| crystal | case | theory | remark | log10 of the net rate per site in s⁻¹, ignoring competing reactions (150 °C) | log10 of the net rate per site in s⁻¹, ignoring competing reactions (250 °C) | log10 of the net rate per site in s⁻¹, ignoring competing reactions (350 °C) | log10 of the net rate per site in s⁻¹, ignoring competing reactions (450 °C) |
|---|---|---|---|---|---|---|---|
| methylated a-SiO2 representing SiOCH, with surface densities of 2.8 nm⁻² for Si-CH3 and 1.4 nm⁻² for OH | reaction O-H* + SiH3(NiPr2) → O-SiH3* + HNiPr2 (SiH3(NiPr2) = (diisopropylamino)silane), 1.45 nm² supercell, gas pressure 10 Pa | transition-state theory on rev-vdW-DF2//r2SCAN+rVV10 | this method missed its lab check on sticking probabilities; one patch of a glass that a learned potential made; the slab may have a lower form | 0.7 | 0.0 | -0.4 | -0.8 |